Relaxed structures from a DFT study of Ca on C's site in SiC (P63mc); 4H polytype, hexagonal (h) C site, Ca relaxed off the site

They can include metastable forms, forms that only their symmetry keeps from distorting, and reference structures, such as a clean host or a free molecule. Many lattices were held, and may come from another functional.

A supercell with the defect (35 C, 1 Ca and 36 Si atoms, charge +2), relaxed in r2SCAN:
72
Lattice="9.228 0 0 4.614 7.9917 0 0 0 10.0714" pbc="T T T"
Si 0.014 0.009 0.004
Si 7.708 2.668 0.005
Si 6.163 5.332 0.018
Si 10.761 7.986 0.014
C 1.639 2.72 1.809
C 0.038 0.037 1.915
C 3.094 0.004 1.875
C 6.172 0.01 1.903
C 4.657 2.672 1.871
C 7.744 2.675 1.917
C 6.173 5.338 1.895
C 9.243 5.338 1.874
C 3.108 5.357 1.872
Si 9.38 1.861 2.423
Si 3.132 1.78 2.468
Si 6.188 1.787 2.507
Si 4.631 4.447 2.489
Si 7.712 4.453 2.502
Si 10.8 4.483 2.468
Si 6.175 7.114 2.503
Si 9.242 7.11 2.505
Si 12.334 7.126 2.507
C 3.109 1.756 4.359
C 6.143 1.756 4.418
C 4.598 4.428 4.38
C 7.715 4.485 4.387
C 10.767 4.478 4.358
C 6.203 7.104 4.387
C 9.221 7.098 4.401
C 12.283 7.103 4.419
Si 1.651 2.729 4.886
Si 3.088 0.005 5.039
Ca 8.581 1.398 5.025
Si 4.573 2.663 5.04
Si 3.058 5.291 5.04
Si 6.148 5.325 5.043
Si 9.24 5.333 5.038
Si 10.715 7.961 5.064
Si 6.978 3.124 5.321
Si 4.657 7.141 5.322
C 10.693 2.619 6.811
C 4.573 2.643 6.927
C 9.212 5.317 6.912
C 12.269 5.3 6.928
C 7.675 7.979 6.912
C 10.738 7.973 6.935
C 7.634 2.646 6.975
C 6.146 5.32 6.963
C 13.8 7.947 6.976
Si 1.529 0.864 7.535
Si 3.035 3.525 7.52
Si 9.206 3.552 7.535
Si 7.628 0.849 7.622
Si 4.586 0.876 7.566
Si 6.089 3.555 7.623
Si 4.587 6.155 7.624
Si 7.684 6.21 7.564
Si 10.744 6.194 7.567
C 1.541 0.892 9.423
C 4.618 0.885 9.449
C 9.236 3.549 9.424
C 3.085 3.554 9.405
C 7.692 6.215 9.445
C 10.767 6.217 9.449
C 7.691 0.886 9.478
C 6.153 3.554 9.486
C 4.618 6.211 9.485
Si 1.563 2.675 10.017
Si 4.616 2.66 10.064
Si 3.076 5.326 10.063
Si 9.23 5.329 10.058
Si 7.694 7.989 10.058

A supercell with the defect (127 C, 1 Ca and 128 Si atoms, charge +2), relaxed in r2SCAN:
256
Lattice="12.304 0 0 6.152 10.6556 0 0 0 20.1428" pbc="T T T"
Si 9.243 0.009 -0.001
C 1.634 2.72 1.817
C 0.037 0.031 1.92
C 3.097 0.003 1.878
C 6.17 0.008 1.884
C 9.252 0.013 1.906
C 4.656 2.678 1.865
C 7.721 2.673 1.89
C 10.811 2.681 1.919
C 6.166 5.336 1.872
C 9.24 5.337 1.881
C 12.317 5.344 1.878
C 3.109 5.357 1.865
C 4.637 8.014 1.89
C 7.703 7.998 1.881
C 10.78 8 1.882
C 13.858 8.004 1.884
Si 12.447 1.859 2.43
Si 3.135 1.783 2.468
Si 6.178 1.783 2.503
Si 9.257 1.792 2.515
Si 4.633 4.451 2.498
Si 7.699 4.452 2.5
Si 10.78 4.463 2.503
Si 13.877 4.487 2.468
Si 6.167 7.106 2.5
Si 9.244 7.113 2.496
Si 12.318 7.118 2.508
Si 15.399 7.123 2.503
Si 7.716 9.768 2.503
Si 10.786 9.773 2.508
Si 13.856 9.776 2.51
Si 16.946 9.785 2.515
C 3.13 1.76 4.364
C 6.143 1.771 4.402
C 9.206 1.765 4.43
C 4.611 4.439 4.401
C 7.674 4.455 4.402
C 10.759 4.524 4.394
C 13.854 4.495 4.364
C 6.157 7.083 4.402
C 9.251 7.118 4.395
C 12.309 7.112 4.407
C 15.37 7.1 4.402
C 7.758 9.72 4.394
C 10.775 9.769 4.407
C 13.835 9.764 4.409
C 16.898 9.754 4.431
Si 1.679 2.745 4.899
Ca 11.667 1.408 5.048
Si 4.626 2.667 5.028
Si 3.084 5.337 5.028
Si 6.134 5.318 5.042
Si 12.311 5.348 5.036
Si 9.182 5.4 5.044
Si 7.729 7.916 5.044
Si 10.78 8 5.038
Si 13.836 7.987 5.039
Si 9.249 10.652 5.036
Si 12.297 10.653 5.039
Si 7.62 2.677 5.058
Si 4.59 7.924 5.058
Si 15.326 10.625 5.071
Si 10.027 3.155 5.324
Si 6.207 9.771 5.324
C 13.767 2.621 6.819
C 4.582 2.65 6.911
C 7.638 2.653 6.949
C 6.13 5.315 6.93
C 9.204 5.343 6.944
C 12.282 5.321 6.915
C 15.352 5.308 6.911
C 7.691 7.964 6.943
C 10.756 7.986 6.922
C 13.825 7.98 6.923
C 16.882 7.952 6.949
C 9.211 10.641 6.915
C 12.285 10.646 6.922
C 15.348 10.637 6.943
C 10.701 2.658 6.976
C 18.418 10.602 6.976
Si 1.526 0.861 7.546
Si 3.039 3.53 7.52
Si 12.275 3.555 7.546
Si 10.699 0.849 7.627
Si 4.596 0.877 7.558
Si 7.649 0.878 7.58
Si 6.105 3.543 7.575
Si 9.145 3.571 7.622
Si 4.583 6.179 7.575
Si 7.664 6.2 7.587
Si 10.749 6.219 7.569
Si 13.823 6.206 7.558
Si 6.127 8.798 7.622
Si 15.351 8.849 7.58
Si 9.222 8.863 7.569
Si 12.289 8.871 7.562
C 1.515 0.877 9.432
C 4.596 0.876 9.444
C 3.041 3.531 9.419
C 12.283 3.537 9.433
C 13.823 6.205 9.445
C 12.288 8.87 9.45
C 7.671 0.879 9.461
C 10.746 0.876 9.476
C 6.123 3.542 9.458
C 9.194 3.55 9.485
C 4.591 6.195 9.458
C 7.667 6.202 9.467
C 10.748 6.206 9.453
C 6.134 8.85 9.485
C 9.211 8.868 9.453
C 15.363 8.867 9.461
Si 4.587 2.651 10.072
Si 7.659 2.655 10.098
Si 10.746 2.663 10.088
Si 13.82 2.651 10.071
Si 6.13 5.315 10.093
Si 9.211 5.328 10.099
Si 12.288 5.32 10.076
Si 15.356 5.31 10.072
Si 7.682 7.976 10.099
Si 10.754 7.984 10.083
Si 13.823 7.98 10.083
Si 16.895 7.969 10.098
Si 6.142 10.639 10.088
Si 9.213 10.646 10.076
Si 12.285 10.645 10.083
Si 15.353 10.64 10.098
C 4.599 2.659 11.955
C 7.676 2.659 11.971
C 10.756 2.66 11.964
C 13.829 2.657 11.952
C 6.142 5.322 11.969
C 9.219 5.326 11.973
C 12.294 5.32 11.957
C 15.368 5.317 11.955
C 7.684 7.985 11.973
C 10.757 7.987 11.964
C 13.832 7.985 11.962
C 16.907 7.982 11.971
C 12.293 10.65 11.962
C 15.37 10.65 11.97
C 18.448 10.649 11.964
C 9.216 10.651 11.957
Si 3.066 1.772 12.591
Si 6.14 1.771 12.596
Si 9.219 1.773 12.599
Si 12.297 1.772 12.595
Si 4.604 4.434 12.593
Si 7.682 4.437 12.602
Si 10.759 4.438 12.599
Si 13.833 4.434 12.591
Si 6.145 7.098 12.602
Si 9.224 7.101 12.605
Si 12.297 7.099 12.595
Si 15.37 7.096 12.596
Si 7.685 9.763 12.599
Si 10.758 9.764 12.595
Si 13.832 9.762 12.599
Si 16.91 9.762 12.6
C 3.076 1.777 14.481
C 6.153 1.777 14.484
C 9.23 1.777 14.487
C 12.306 1.777 14.484
C 4.614 4.441 14.482
C 7.692 4.441 14.489
C 10.768 4.441 14.487
C 13.843 4.441 14.481
C 6.153 7.105 14.489
C 9.23 7.106 14.492
C 12.305 7.105 14.484
C 15.381 7.105 14.484
C 7.691 9.77 14.487
C 10.767 9.769 14.484
C 13.843 9.769 14.487
C 16.92 9.77 14.487
Si 0.002 0.002 15.108
Si 3.078 0.002 15.106
Si 6.153 0.001 15.108
Si 9.23 0.001 15.11
Si 1.54 2.665 15.104
Si 4.616 2.664 15.102
Si 7.692 2.664 15.108
Si 10.768 2.665 15.108
Si 3.077 5.33 15.102
Si 6.152 5.328 15.107
Si 9.23 5.328 15.11
Si 12.306 5.329 15.106
Si 4.615 7.993 15.108
Si 7.691 7.994 15.11
Si 10.768 7.993 15.108
Si 13.843 7.993 15.108
C 0.008 0.007 16.997
C 3.085 0.004 16.993
C 6.161 0.004 16.995
C 9.237 0.006 16.999
C 1.549 2.67 16.992
C 4.627 2.667 16.987
C 7.701 2.667 16.996
C 10.776 2.667 16.996
C 3.085 5.337 16.987
C 6.16 5.332 16.992
C 9.236 5.331 16.997
C 12.312 5.333 16.993
C 4.622 8 16.996
C 7.696 7.997 16.997
C 10.774 7.997 16.994
C 13.85 7.998 16.995
Si 1.548 0.893 17.615
Si 4.623 0.892 17.617
Si 7.699 0.892 17.623
Si 10.775 0.893 17.624
Si 3.094 3.562 17.603
Si 6.164 3.556 17.615
Si 9.239 3.555 17.622
Si 12.313 3.558 17.615
Si 4.624 6.224 17.615
Si 7.697 6.22 17.618
Si 10.773 6.221 17.618
Si 13.85 6.222 17.617
Si 6.16 8.888 17.622
Si 9.236 8.883 17.618
Si 12.312 8.884 17.621
Si 15.388 8.885 17.623
C 1.556 0.899 19.514
C 4.629 0.894 19.514
C 7.705 0.893 19.523
C 10.782 0.897 19.53
C 3.111 3.571 19.49
C 6.175 3.559 19.51
C 9.248 3.556 19.525
C 12.323 3.561 19.513
C 4.632 6.231 19.51
C 7.702 6.222 19.513
C 10.776 6.223 19.514
C 13.855 6.224 19.514
C 6.166 8.894 19.525
C 9.24 8.884 19.514
C 12.315 8.886 19.517
C 15.393 8.889 19.523
Si 0.021 0.018 20.136
Si 3.093 0.004 20.125
Si 6.166 0.006 20.133
Si 1.581 2.689 20.087
Si 4.64 2.675 20.117
Si 7.709 2.67 20.134
Si 10.793 2.673 20.136
Si 3.099 5.344 20.117
Si 6.166 5.336 20.123
Si 9.24 5.337 20.129
Si 12.316 5.341 20.125
Si 4.63 8.005 20.134
Si 7.704 7.998 20.129
Si 10.779 7.999 20.131
Si 13.854 8.001 20.133

A supercell with the defect (35 C, 1 Ca and 36 Si atoms, charge +2), relaxed in HSE06 with r2SCAN's correction to the forces for the k-mesh:
72
Lattice="9.2062 0 0 4.6031 7.9728 0 0 0 10.0483" pbc="T T T"
Si 0.006 0.008 0.014
Si 7.683 2.659 0.014
Si 6.141 5.318 0.026
Si 10.728 7.965 0.02
C 1.635 2.715 1.81
C 0.034 0.042 1.922
C 3.083 0.003 1.874
C 6.154 0.009 1.906
C 4.644 2.666 1.874
C 7.726 2.667 1.923
C 3.098 5.345 1.874
C 6.155 5.326 1.899
C 9.217 5.325 1.874
Si 9.363 1.863 2.431
Si 3.125 1.777 2.466
Si 6.174 1.786 2.509
Si 4.619 4.439 2.491
Si 7.694 4.444 2.502
Si 10.774 4.476 2.466
Si 6.16 7.1 2.504
Si 9.219 7.095 2.504
Si 12.305 7.112 2.509
C 3.101 1.756 4.351
C 6.13 1.76 4.417
C 4.591 4.425 4.379
C 7.699 4.479 4.383
C 10.741 4.471 4.35
C 6.189 7.094 4.383
C 9.2 7.087 4.396
C 12.257 7.09 4.417
Si 1.637 2.72 4.866
Si 3.079 0.008 5.032
Ca 8.551 1.395 5.025
Si 4.556 2.658 5.032
Si 6.138 5.319 5.032
Si 9.217 5.323 5.032
Si 12.251 5.277 5.031
Si 10.687 7.944 5.058
Si 6.961 3.121 5.316
Si 4.645 7.127 5.317
C 10.659 2.61 6.791
C 4.559 2.637 6.915
C 6.125 5.306 6.948
C 9.185 5.304 6.901
C 12.237 5.287 6.916
C 7.652 7.959 6.901
C 10.708 7.954 6.925
C 7.607 2.639 6.965
C 13.762 7.924 6.967
Si 1.517 0.859 7.522
Si 3.017 3.512 7.503
Si 9.176 3.54 7.522
Si 7.602 0.844 7.613
Si 4.568 0.872 7.554
Si 6.066 3.545 7.617
Si 4.569 6.136 7.618
Si 7.657 6.191 7.551
Si 10.712 6.176 7.555
C 1.526 0.885 9.406
C 4.597 0.878 9.433
C 3.067 3.54 9.385
C 9.203 3.534 9.406
C 7.662 6.195 9.428
C 10.732 6.197 9.433
C 7.662 0.879 9.465
C 6.128 3.541 9.474
C 4.597 6.191 9.473
Si 1.552 2.667 9.998
Si 4.596 2.652 10.046
Si 9.2 5.314 10.039
Si 12.267 5.311 10.046
Si 7.668 7.968 10.039

A supercell with the defect (35 C, 1 Ca and 36 Si atoms, charge +2), relaxed in PBEsol with r2SCAN's correction to the forces for the k-mesh:
72
Lattice="9.2371 0 0 4.6185 7.9995 0 0 0 10.0796" pbc="T T T"
Si 0.006 0.007 0.012
Si 7.708 2.668 0.014
Si 6.162 5.336 0.025
Si 10.763 7.991 0.02
C 1.635 2.721 1.82
C 0.033 0.038 1.922
C 3.092 0.003 1.88
C 6.174 0.008 1.911
C 4.659 2.675 1.88
C 7.748 2.676 1.924
C 6.176 5.344 1.904
C 9.248 5.342 1.879
C 3.108 5.362 1.88
Si 9.384 1.863 2.447
Si 3.133 1.783 2.474
Si 6.195 1.791 2.516
Si 4.635 4.453 2.498
Si 7.719 4.457 2.507
Si 10.809 4.489 2.473
Si 6.179 7.124 2.508
Si 9.249 7.118 2.511
Si 12.346 7.136 2.516
C 3.112 1.763 4.366
C 6.154 1.762 4.428
C 4.614 4.444 4.394
C 7.727 4.495 4.394
C 10.778 4.487 4.363
C 6.211 7.122 4.395
C 9.231 7.111 4.408
C 12.297 7.119 4.428
Si 1.644 2.731 4.892
Si 3.091 0.01 5.049
Si 4.574 2.668 5.048
Si 6.163 5.34 5.045
Si 9.25 5.343 5.048
Si 12.294 5.298 5.047
Ca 8.592 1.406 5.061
Si 10.726 7.973 5.072
Si 6.991 3.126 5.329
Si 4.659 7.159 5.331
C 10.697 2.619 6.816
C 4.575 2.646 6.936
C 9.216 5.321 6.923
C 12.278 5.306 6.936
C 7.677 7.986 6.923
C 10.743 7.98 6.946
C 7.633 2.646 6.99
C 6.147 5.324 6.961
C 13.806 7.952 6.992
Si 1.521 0.862 7.547
Si 3.027 3.523 7.526
Si 9.207 3.55 7.547
Si 7.627 0.846 7.637
Si 4.584 0.875 7.577
Si 6.087 3.556 7.639
Si 4.584 6.156 7.639
Si 7.683 6.212 7.573
Si 10.748 6.197 7.577
C 1.53 0.888 9.437
C 9.233 3.546 9.437
C 3.076 3.552 9.415
C 4.612 0.881 9.462
C 7.687 0.881 9.495
C 6.147 3.554 9.503
C 4.613 6.21 9.501
C 7.688 6.215 9.457
C 10.767 6.217 9.462
Si 1.554 2.674 10.032
Si 4.61 2.661 10.077
Si 9.23 5.332 10.069
Si 12.307 5.327 10.077
Si 7.693 7.994 10.07
